Simulation summary

## AsMgNi$_{2}$ (Cmcm, orthorhombic)
PBEsol results
formation enthalpy: -0.35 eV/atom